compound, symmetry, case, functional, remark, result
CaZnO2, "P-4m2, no. 115", -, PBE, doubtful, directionally averaged hole effective mass (harmonic mean) 2.801 mₑ
Sc3Ti2N3O4, "I-4m2, no. 119", -, PBEsol, -, directionally averaged hole effective mass (harmonic mean) 0.385 mₑ
CdZnS2, "P3m1, no. 156", +4.5% biaxial (11-20) strain at constant perpendicular cell length, PBEsol+D3, -, directionally averaged hole effective mass (harmonic mean) 0.392 mₑ
alpha-LiSiNO, -, -3.6% axial strain along [010] at fixed cross-section, r2SCAN+D3(BJ)-ATM, -, directionally averaged hole effective mass (harmonic mean) 2.201 mₑ; strain energy 7.476 meV per atom; applied uniaxial stress (σ > 0 for tension) -7.115 GPa
Ge2CO6, "C222, no. 21", -, r2SCAN+D3(BJ)-ATM, doubtful, directionally averaged hole effective mass (harmonic mean) 3.356 mₑ
HfTi3O8, "Cm, no. 8", at a pressure of 10 GPa, GFN1-xTB (tight binding), doubtful, directionally averaged hole effective mass (harmonic mean) 2.636 mₑ
AuBiCl4, "Cmmm, no. 65", -, PBE+D3(BJ), doubtful, directionally averaged hole effective mass (harmonic mean) 1.337 mₑ
TiGe2O6, C222, -, LDA, doubtful, directionally averaged hole effective mass (harmonic mean) 3.211 mₑ
Hf2GeSiO8, "I-4, no. 82", -, WC, -, directionally averaged hole effective mass (harmonic mean) 1.473 mₑ
Rb4SnO4, "P-1, no. 2", -, WC, doubtful, directionally averaged hole effective mass (harmonic mean) 2.774 mₑ
LiAgN2O4, Cm, -, PBE+D3(BJ), doubtful, directionally averaged hole effective mass (harmonic mean) 2.391 mₑ
CuAuRe2O8, I-4, -, r2SCAN, doubtful, directionally averaged hole effective mass (harmonic mean) 2.944 mₑ
SrCdF4, P4/nmm, -, PBEsol, -, directionally averaged hole effective mass (harmonic mean) 2.457 mₑ; polycrystalline shear modulus in the Voigt-Reuss-Hill approximation 28.28 GPa; Young's modulus E in the Hill approximation 76.77 GPa; elastic tensor component C11 128.8 GPa; elastic tensor component C12 79.86 GPa
yavapaiite-type BaSnP2O8, -, -, PBE, doubtful, directionally averaged hole effective mass (harmonic mean) 2.342 mₑ
rocksalt lithium fluoride, -, at a pressure of 10 GPa, r2SCAN, doubtful, directionally averaged hole effective mass (harmonic mean) 2.283 mₑ
W2Mo2STe7, "Pm, no. 6", uniaxial strain ε = -2% along [100], rev-vdW-DF2, doubtful, directionally averaged hole effective mass (harmonic mean) 2.720 mₑ